Computed values

| Compound | Space group | Theory | Remark | Result |
|---|---|---|---|---|
| SnFeNb | F-43m | r²SCAN | - | highest magnetic moment on any atom 1.80 μ_B; J_s 0.21 T; absolute DOS spin polarization at E_F 100 %; energetic preference for ferromagnetism over the lowest-lying alternative ordering 14 meV per magnetic atom |
| Fe3Ga2 | R-3m | r²SCAN | - | highest magnetic moment on any atom 2.42 μ_B; J_s 1.11 T; absolute DOS spin polarization at E_F 35 %; energetic preference for ferromagnetism over the lowest-lying alternative ordering 13 meV per magnetic atom |
| Pt2CuO3 | Cccm | r²SCAN | - | highest magnetic moment on any atom 0.58 μ_B; J_s 0.00 T; energetic preference for ferromagnetism over the lowest-lying alternative ordering -33 meV per magnetic atom |
| Ti4CuAu3 | Pmmn | r²SCAN | - | highest magnetic moment on any atom 0.91 μ_B; J_s 0.00 T; absolute DOS spin polarization at E_F 0.00 %; energetic preference for ferromagnetism over the lowest-lying alternative ordering -11 meV per magnetic atom |
| Cu21Mn3Si3O32P5 | P1 | r²SCAN | - | highest magnetic moment on any atom 3.97 μ_B; J_s 0.00 T; energetic preference for ferromagnetism over the lowest-lying alternative ordering -8 meV per magnetic atom |
| Ni7MgSi4O16 | R-3m | r2SCAN+U | the magnetic order is undecided | highest magnetic moment on any atom 1.71 μ_B; J_s 0.09 T; energetic preference for ferromagnetism over the lowest-lying alternative ordering -3 meV per magnetic atom |
| CoLi5N3 | Pmmn | r²SCAN | - | highest magnetic moment on any atom 2.50 μ_B; J_s 0.00 T; energetic preference for ferromagnetism over the lowest-lying alternative ordering -257 meV per magnetic atom |
| TlNi2GeO7As | P-3 | r2SCAN+U+rVV10 | - | highest magnetic moment on any atom 1.72 μ_B; J_s 0.00 T; energetic preference for ferromagnetism over the lowest-lying alternative ordering -3 meV per magnetic atom |
| Ru2MnPa | R-3m | r²SCAN | - | highest magnetic moment on any atom 4.08 μ_B; J_s 0.74 T; absolute DOS spin polarization at E_F 7 %; energetic preference for ferromagnetism over the lowest-lying alternative ordering 33 meV per magnetic atom |
| Pt8Ni8B | I4/mmm | r²SCAN | - | highest magnetic moment on any atom 0.98 μ_B; J_s 0.45 T; absolute DOS spin polarization at E_F 55 %; energetic preference for ferromagnetism over the lowest-lying alternative ordering 38 meV per magnetic atom |
| Co2Pa | P-3m1 | r2SCAN+rVV10 | the magnetic order is undecided | highest magnetic moment on any atom 1.22 μ_B; J_s 0.29 T; absolute DOS spin polarization at E_F 25 % |
| Mn2Si | P4/nmm | r²SCAN | - | highest magnetic moment on any atom 3.50 μ_B; J_s 0.00 T; absolute DOS spin polarization at E_F 0.00 %; energetic preference for ferromagnetism over the lowest-lying alternative ordering -241 meV per magnetic atom |
| Rh9Cu6NaO18 | C2/m | r²SCAN | the magnetic order is undecided | highest magnetic moment on any atom 0.16 μ_B; J_s 0.00 T; absolute DOS spin polarization at E_F 0.00 %; energetic preference for ferromagnetism over the lowest-lying alternative ordering -1 meV per magnetic atom |
| GaMn3C2 | P6_3/mmc | r²SCAN | - | highest magnetic moment on any atom 2.47 μ_B; J_s 0.00 T; absolute DOS spin polarization at E_F 0.00 %; energetic preference for ferromagnetism over the lowest-lying alternative ordering -32 meV per magnetic atom |
| Zr7Ni4Pd21 | P63/mmc | r²SCAN | - | highest magnetic moment on any atom 1.33 μ_B; J_s 0.00 T; absolute DOS spin polarization at E_F 0.00 %; energetic preference for ferromagnetism over the lowest-lying alternative ordering -13 meV per magnetic atom |
| Nb24As17S10 | Cm | r²SCAN | the magnetic order is undecided | highest magnetic moment on any atom 1.09 μ_B; J_s 0.03 T; absolute DOS spin polarization at E_F 1 %; energetic preference for ferromagnetism over the lowest-lying alternative ordering 0.0 meV per magnetic atom |
| CoZr2 | I4/mcm | r²SCAN | - | highest magnetic moment on any atom 0.89 μ_B; J_s 0.00 T; absolute DOS spin polarization at E_F 0.00 %; energetic preference for ferromagnetism over the lowest-lying alternative ordering -21 meV per magnetic atom |
| Ni4CuCa3Sr3O15 | R3 | r²SCAN | the magnetic order is undecided | highest magnetic moment on any atom 1.89 μ_B; J_s 0.00 T; energetic preference for ferromagnetism over the lowest-lying alternative ordering -5 meV per magnetic atom |
| GdIn3Ga8ClF35 | P1 | r²SCAN | the magnetic order is undecided | highest magnetic moment on any atom 6.82 μ_B; J_s 0.13 T; energetic preference for ferromagnetism over the lowest-lying alternative ordering 0.0 meV per magnetic atom |
| RhCo2 | I4/mmm | r²SCAN | - | highest magnetic moment on any atom 2.18 μ_B; J_s 1.61 T; absolute DOS spin polarization at E_F 71 %; energetic preference for ferromagnetism over the lowest-lying alternative ordering 132 meV per magnetic atom |
| Ba8Ta14WTcO48 | C2 | r²SCAN | the magnetic order is undecided | highest magnetic moment on any atom 1.70 μ_B; J_s 0.03 T; energetic preference for ferromagnetism over the lowest-lying alternative ordering 0.0 meV per magnetic atom |
| BeGd2B2O7 | P-42_1m | r²SCAN | the magnetic order is undecided | highest magnetic moment on any atom 6.86 μ_B; J_s 0.00 T; energetic preference for ferromagnetism over the lowest-lying alternative ordering -2 meV per magnetic atom |
| CuTm6Sb2 | P-62m | r²SCAN | 4f moments left out | highest magnetic moment on any atom 0.31 μ_B; J_s 0.22 T; absolute DOS spin polarization at E_F 16 %; energetic preference for ferromagnetism over the lowest-lying alternative ordering 5 meV per magnetic atom |
| VNiO4 | C2/c | r2SCAN+U | the magnetic order is undecided | highest magnetic moment on any atom 1.07 μ_B; J_s 0.17 T; energetic preference for ferromagnetism over the lowest-lying alternative ordering 1 meV per magnetic atom |